{"compound": "rutile tungsten(IV) oxide", "system": "under biaxial strain of +1.6% in the (001) plane", "method": "GGA-PBEsol", "strain perpendicular to the (001) plane [%]": -0.898}